Computed values

CdZnS2 (P-4m2), -0.8% biaxial strain in the (110) plane / vdW-DF-cx / volume 21.9 Å³ per atom
InGa2 (I4/mmm) / r²SCAN / volume 20.9 Å³ per atom